compound, symmetry, case, theory, remark, result
α-cristobalite SiO2(101) with 4.9 Q3 silanols per nm², -, "etch step (*O)3Si(OH) + FNO(g) → (*O)3SiF + OH(NO)(g) (FNO replacing OH), in-plane supercell area: 1.63 nm2", ωB97M-V//r2SCAN+rVV10, not checked against measurements, "adsorption energy before reaction (negative if bound) -0.43 eV; reaction energy (from the separated reactants to the separated products) -0.45 eV; reaction energy (from the separated reactants to the separated products, at the best site found) -0.55 eV; reaction energy (from the separated reactants to the adsorbed products, before desorption) -0.84 eV; desorption energy of the gaseous product 0.39 eV"
Ru(0001) (clean surface), -, "reaction Ru(PhEt)(Et-chd) → Ru(PhEt)* + Et-chd* (Ru(PhEt)(Et-chd) = (1-ethyl-1,4-cyclohexadiene)(ethylbenzene)ruthenium) at a full inhibitor layer of (dimethylamino)trimethylsilane (bound by SiMe3(NMe2) → SiC5H14N* + ½ H2; 1.9 per nm²), less one molecule per cell,, 1.57 nm² periodic slab model", r2SCAN+rVV10, "not checked against measurements; from a constrained structure, not a true saddle; the inhibitors move aside, over an unknown barrier", "transition-state energy (relative to the separated reactants) -1.07 eV; activation barrier (from the adsorbed state) 0.66 eV; shift of the transition-state energy by the inhibitor (inhibited less uninhibited surface, each at its best site) 1.04 eV"
zb-ZnO:Mg with Mg on 33.3% of cation sites, -, "cell and ions relaxed to zero stress, single Zn32Mg16O48 SQS cell", r2SCAN+rVV10, -, volume per cation site 23.42 Å³
InAl7N8, Cm, "Nb on the In site, ordered alloy", HSE, less sure for a partly filled d or f shell; the host's gap may be too narrow, transition level above valence band (+2/+1) 2.80 eV; transition level below conduction band (+2/+1) 1.75 eV; transition level above valence band (+1/0) 3.57 eV; transition level below conduction band (+1/0) 0.98 eV
NbNi3, Pmmn, "r2SCAN structure, axes a < c < b", r2SCAN + spin-orbit coupling, -, ballistic conductance per area (across the (111) plane) 0.545 ×10¹⁵ S/m²
YRu4Sn6, I-42m, at the r2SCAN equilibrium geometry, r2SCAN + Boltzmann transport with a constant mean free path, this method missed its lab check, apparent carrier density from the size of the mean Hall coefficient at 295 K 1.25 ×10²² cm⁻³; Hall mobility at 295 K per nm of mean free path 1.27 cm²/(V s)
gas-phase dissociation InMe2Br⁻ → InMeBr + CH3⁻, -, -, ωB97M-V//ωB97X-D3(BJ), not checked against measurements, dissociation energy at 0 K 3.51 eV
Pt(111) + 3.7 Cl nm⁻² (terrace), -, "etch step *PtCl + *Cl → PtCl2(g) (the Pt is an adatom, and takes Cl from the terrace), in-plane supercell area: 1.07 nm2", r2SCAN+rVV10, its electronic state is in doubt; the saddle may be that of another motion, zero-point correction to the activation barrier -0.01 eV
zinc-blende InSb, F-43m, interstitial P, r2SCAN+rVV10, -, Bader charge of the P atom (defect charge +1) -0.65 e
CH3C(CH2)N(a) → CH3C(CH)N(a) + H(a) on the Al-terminated (110) face of Al3Ta, -, -, optB88-vdW//rev-vdW-DF2, the same calculation in rev-vdW-DF2 missed its lab check, activation barrier from the adsorbed reactant 1.40 eV
one Rh atom on suspended graphene with a C mono-vacancy under 6% tensile biaxial strain, -, saddle-point geometry for through-sheet diffusion, r2SCAN+rVV10, -, distance from the sheet's mid-plane 0.00 Å; Bader charge of Rh 0.37 e; shortest Rh-C distance 1.84 Å; deformation energy of the sheet 0.27 eV
HCl adsorbed on Si-terminated PtSi(011) (axes b < a < c), -, -, rev-vdW-DF2, this method missed its lab check on binding energies, harmonic free energy of adsorption at 10 Pa (200 °C) 0.72 eV; harmonic free energy of adsorption at 10 Pa (300 °C) 0.91 eV; harmonic free energy of adsorption at 10 Pa (400 °C) 1.10 eV
rutile-phase TiO2 with 1 substitutional Si on the Ti sublattice per 8-formula-unit supercell, -, "coherent (101) epilayer on SnO2 substrate, SG P1, ideal rutile crystal axes", PBEsol on r2SCAN+rVV10 geometries, not checked against measurements, mean Born effective charge of Ti along a 4.98 e; mean Born effective charge of Ti along b 4.93 e; mean Born effective charge of Ti along c 7.04 e; mean Born effective charge of Si along a 4.10 e; mean Born effective charge of Si along b 4.30 e; mean Born effective charge of Si along c 5.56 e
otherwise bare Y2O3(111) slab in the bixbyite structure carrying 1.5 adsorbed HF per nm², -, "reaction HF(g) → HF(surface, split or whole), in-plane supercell area: 1.94 nm2", rev-vdW-DF2//r2SCAN+rVV10, not checked against measurements, mean reaction energy (from zero up to this coverage) -2.74 eV; mean reaction energy (from 0.5 per nm² up to this coverage) -2.69 eV
amorphous oxide with a metal composition of In:Ga:Zn = 1:2:1, -, "In atom (bonded to 5 O; 2.90 Å from the defect) at an O vacancy holding one H (charge -1; as H on metal; the missing O was bonded to 1 In and 2 Ga; nearest metals Ga at 1.9 Å, In at 2.5 Å, Ga at 2.7 Å, In at 3.0 Å and In at 3.6 Å)", HSE06 on r2SCAN geometries, "such values missed their lab check, which had only other elements; a learned potential made the glass; metals trap two of the electrons, and in HSE06 such forms are almost never as stable as charge +1; includes a lasting rearrangement of the glass; the sign means little, as η is near 1", quadrupole coupling C_Q of ¹¹⁵In -159 MHz
(2×1)-reconstructed silicon (100) surface with one fluorine atom bonded to each dimer atom, -, "one impact of a neutral 15 eV Ar atom, incident along the normal, aimed at a point 0.1 Å from the highest atom, which is F, on a line that passes 0.11 Å from F 1.5 Å above the top and 0.60 Å from Si at the top, slab at 0 K, at the moment of the greatest force on the projectile", PBEsol on r2SCAN geometries, "not checked against measurements; one trajectory, not a mean", potential energy (relative to the slab at rest and the projectile far away) 6.25 eV
"amorphous Al2O3 with 7.2 OH per nm², carrying the product of Mo(C6H6)2 → Mo(C6H6)* + C6H6", -, "reaction Mo(C6H6)* + H2 → Mo(H2)* + C6H6 (with the co-reactant's H-H bond parted), 1.11 nm² cell", r2SCAN+rVV10, one patch of a glass that a learned potential made; the precursor's own reaction is doubtful; the slab has a lower form, length of the new Mo-H bond in the product 1.75 Å
AlB2-type yttrium diboride, -, at the r2SCAN equilibrium geometry, r2SCAN + spin-orbit coupling + Boltzmann transport with a constant mean free path, not checked against measurements, "transverse orbital magnetoresistance Δρ/ρ (averaged over three axes, with field times mean free path at 100 T nm) 0.31 %; transverse orbital magnetoresistance Δρ/ρ (averaged over three axes, with field times mean free path at 1000 T nm) 19 %; longitudinal orbital magnetoresistance Δρ/ρ (averaged over three axes, with field times mean free path at 100 T nm) 0.095 %; longitudinal orbital magnetoresistance Δρ/ρ (averaged over three axes, with field times mean free path at 1000 T nm) 6.3 %"
Ru(O)H + O⁻ channel of DEA to gaseous RuO2H, -, -, B2GP-PLYP-D3(BJ)//ωB97X-D3(BJ), not checked against measurements, thermochemical threshold energy at 0 K 4.16 eV
polar orthorhombic Hf0.5Zr0.5O2 (space group Pca2_1) with 6.25% of the cations replaced by La and 6.25% by Ta, -, "fully relaxed, one Hf14Zr14La2Ta2O64 special quasirandom structure (SQS), single-domain, x_1 along the long axis and x_3 along P, with P referenced to fluorite", GGA-PBEsol, not checked against measurements, piezoelectric constant e33 -1.59 C/m²; piezoelectric constant e31 -1.76 C/m²; piezoelectric constant e32 -1.54 C/m²; piezoelectric constant e15 -0.26 C/m²; piezoelectric constant e24 0.75 C/m²
gas-phase dissociation IrCp(C4H6)⁻ (rearranged) → Ir(C4H6)⁻ + Cp, -, ligand: butadiene, ωB97M-V//ωB97X-D3(BJ), not checked against measurements; the ion is at best metastable, dissociation energy at 0 K 3.79 eV
reaction HiPr-amd* → iPr-amd* + H* on Al/Co-terminated CoAl(110), -, "HiPr-amd: N,N'-diisopropylacetamidine, iPr-amd: N,N'-diisopropylacetamidinate", r2SCAN+rVV10//rev-vdW-DF2, the same calculation in rev-vdW-DF2 missed its lab check; the program warned about an electronic state; the slab's lower magnetic state isn't used, activation barrier from the adsorbed reactant 0.69 eV
amorphous oxide with a metal composition of In:Ga:Zn = 3:1:2, -, "O atom (bonded to 2 In and 1 Ga at 1.85 to 2.11 Å), sample 3, generated by quenching, no defect introduced", LAK on r2SCAN geometries, such values missed their lab check; a learned potential made the glass, quadrupole coupling C_Q of ¹⁷O 4.76 MHz
gas-phase dissociative ionization e⁻ + Mo(CO)(PMe3) → Mo(PMe3)⁺ + CO + 2 e⁻, -, -, ωB97M-V//ωB97X-D3(BJ), not checked against measurements; far from the other functionals, thermochemical threshold energy at 0 K 6.26 eV
amorphous In-Ga oxide (In:Ga = 1:2), -, "Ga atom (neighbours O at 1.86, 1.90, 1.92, 1.98 and 2.07 Å; nearest metal Ga at 2.87 Å; 4.14 Å from the defect) at an O vacancy (charge +1; the missing O was bonded to 1 In and 2 Ga; nearest metals Ga at 1.5 Å, Ga at 2.1 Å, In at 2.2 Å, Ga at 3.4 Å and Ga at 3.4 Å)", r²SCAN, not checked against measurements; a learned potential made the glass; this method's Ga and In couplings were 30 to 70% too small in two measured radicals; the isotropic part lacks core polarization; this form is never the stable one in HSE06, isotropic ⁶⁹Ga hyperfine coupling 14.4 MHz; principal ⁶⁹Ga hyperfine value (smallest in size) 12.7 MHz; principal ⁶⁹Ga hyperfine value (middle in size) 13.1 MHz; principal ⁶⁹Ga hyperfine value (largest in size) 17.4 MHz
electron-attachment-induced fragmentation of vapor-phase SiH3F into SiH2F⁻ and neutral H, -, -, PBE0-D3(BJ)//ωB97X-D3(BJ), not checked against measurements, thermochemical threshold energy at 0 K 2.40 eV
O vacancy near the amorphous HfO2/amorphous SiO2 interface, -, "5.5 Å into the amorphous HfO2 from interface 1, total charge 0, reaction: the O vacancy + H2 → 2 H on its cations", r2SCAN+rVV10, one path at one site in one model; not checked against measurements, forward barrier 0.07 eV; reverse barrier 2.26 eV; reaction energy (final less initial state) -2.19 eV
gas-phase reaction Mo(NEtMe)6 → Mo(NEtMe)5 + NEtMe, -, -, a collision-limit estimate on ωB97M-V//PBE0-D3(BJ), not checked against measurements; the functionals disagree widely; at the collision or kT/h limit, log10 of an upper bound on the high-pressure rate constant in s⁻¹ (400 °C) 13.1
"acetic acid adsorbed on fluorinated wurtzite ZnO(10-10), with 11.9 F per nm²", -, "coverage 0.75 per nm², intact", r2SCAN+rVV10, "the surface is metastable, as it has a lower form", net Bader charge on the adsorbate 0.03 e; vacuum level shift on adsorption -0.56 eV
Ni2Al3, P-3m1, "interstitial C diffusion, fast-diffusion direction, which lies in the (001) plane, CH4/H2 atmosphere at 1 bar per gas, dilute-limit model excluding compound formation", PBEsol + harmonic transition-state theory on rescaled r2SCAN geometries and vibrations, not checked against measurements, log10 of the permeability in atoms/(m s) (100 °C) -29.0; log10 of the permeability in atoms/(m s) (400 °C) -3.7; log10 of the permeability in atoms/(m s) (800 °C) 8.3
bare NiAl(110) surface, -, "C atom (in CO; bonded to O, and to Ni of the surface) of reacted Ni(CO)4 (split into C3NiO3 (on Al and Ni) and CO (on Ni)), adsorbed at an areal density of 1.08/nm²", RPBE ΔSCF on r2SCAN+rVV10 geometries, "its lab check passed, but had no case like this; other products may be lower", "core-level C 1s binding energy (from the Fermi level, calibrated to one measured line) 286.01 eV"
"bare NiSi(010), in the setting Pnma, whose b is the shortest axis", -, "surface Ni atom (bonded to 4 Si, and to P of the adsorbate; 0.2 Å above the adsorbate-free surface's top heavy atom) beside intact adsorbed PH3, coverage 0.89 per nm²", r2SCAN+rVV10, "the thin slab distorts; the surface is metastable, as it has a lower form; at best metastable, as a reacted form is lower", shortest bond length Ni-Si 2.25 Å; longest bond length Ni-Si 2.36 Å; bond length Ni-P (to the adsorbate) 2.18 Å